Computed values

SevenNet-0 (machine-learned potential) predicts that tetragonal Ni12AlSb3 (P4/mmm, no. 123) (lattice parameters set to Ni12AlAs3 values) has a bulk modulus K of 287 GPa.

PBEsol gives hexagonal Mo4AuGeC2 (P-6m2, no. 187) a bulk modulus K of 235 GPa.

MACE-MPA-0 (machine-learned potential) gives tetragonal SrNiGa6 (P4/mmm, no. 123) a bulk modulus K of 61 GPa.

r2SCAN gives Nb3Pt5 (P4/mmm) a bulk modulus K of 241 GPa.

GFN1-xTB (tight binding) gives SC16 gallium arsenide a bulk modulus K of 55 GPa. Experimentally, GaAs (F-43m) has a bulk modulus of 75.4 GPa (single crystal, 298 K, from single-crystal elastic constants).

Stillinger-Weber (force field) predicts that trigonal Hg3Se2Te (P31m, no. 157) has a bulk modulus K of 48 GPa.

r2SCAN predicts that FeRu3 (I4/mmm) (remark: not the ground state) has a bulk modulus K of 266 GPa.

SevenNet-l3i5 (machine-learned potential) predicts that Cu2Al (I4/mmm) (on the lattice of Ni2Al) has a bulk modulus K of 166 GPa.

MACE-MPA-0 (machine-learned potential) gives tetragonal MgCu2TiTe4 (I-4, no. 82) a bulk modulus K of 43 GPa.

SevenNet-0 (machine-learned potential) gives monoclinic Hf2VWC4 (C2/m, no. 12) a bulk modulus K of 284 GPa.

PET-OMat-S (machine-learned potential) gives orthorhombic SnGe11 (C222, no. 21) a bulk modulus K of 53 GPa.

HSE06 predicts that CdZrN2 (P3m1) has a bulk modulus K of 178 GPa.

MACE-MPA-0 (machine-learned potential) predicts that Mg6S3Se2Te (R3m) has a bulk modulus K of 49 GPa.

r2SCAN gives tetragonal Mo2RuCo (P4/mmm, no. 123) a bulk modulus K of 286 GPa.

PBEsol gives monoclinic GaB3NPAs2 (Cm, no. 8) a bulk modulus K of 150 GPa.

PBEsol gives tetragonal Lu4Pd5In (P4/mmm, no. 123) (lattice parameters set to Sc4Pd5In values) a bulk modulus K of 172 GPa.

MACE-MPA-0 (machine-learned potential) gives tetragonal ordered Cd0.8Mg0.2O (I4/m, no. 87) a bulk modulus K of 125 GPa.

r2SCAN gives AgH2OCl (Pmma) a bulk modulus K of 33 GPa.

PET-MAD-S 1.6 (machine-learned potential) gives tetragonal Rb2GeBr4 (I4/mmm, no. 139) (lattice parameters set to Cs2GeBr4 values) a bulk modulus K of 12 GPa.

MACE-MPA-0 (machine-learned potential) gives orthorhombic HfBi2Sb (Cmc21, no. 36) a bulk modulus K of 72 GPa.

PBEsol predicts that orthorhombic K2CdGe (Cmcm, no. 63) (lattice parameters set to K2CdSn values) has a bulk modulus K of 9 GPa.

MACE-MPA-0 (machine-learned potential) gives monoclinic RuPt5 (C2/m, no. 12) (at p = 16 GPa) a bulk modulus K of 349 GPa.

vdW-DF2 predicts that PtCu5 (P2/m) has a bulk modulus K of 113 GPa.

rigid-ion Morse (force field) predicts that ZnSiO3 (Pnma) has a bulk modulus K of 243 GPa. Experiment gives ZnSiO3 (clinopyroxene P21/c) a bulk modulus of 68 GPa (high-pressure phase).

PET-OMAD-S (machine-learned potential) gives tetragonal BaIn6Sn2 (P4/mmm, no. 123) (remark: doubtful: it relaxed to a cell whose proportions differ from the given one's by over 8%) a bulk modulus K of 37 GPa.

PET-MAD-S 1.6 (machine-learned potential) gives tetragonal InGaAlP3 (I4mm, no. 107) a bulk modulus K of 81 GPa.

SevenNet-l3i5 (machine-learned potential) gives tetragonal Dy2CuGa (P4/mmm, no. 123) (remark: not the ground state) a bulk modulus K of 70 GPa.

PET-OMat-S (machine-learned potential) predicts that tetragonal MoNbCN (P4/mmm, no. 123) has a bulk modulus K of 297 GPa.

PBEsol predicts that cubic Co3AgAl4 (Im-3m, no. 229) has a bulk modulus K of 167 GPa.

SevenNet-0 (machine-learned potential) gives Co5Ni3Fe2 (Amm2) a bulk modulus K of 116 GPa.

PBEsol predicts that tetragonal CrRh6Ru (P4/mmm, no. 123) has a bulk modulus K of 284 GPa.

r2SCAN gives rhombohedral manganese hexafluorotitanate (R-3, no. 148) a bulk modulus K of 14 GPa.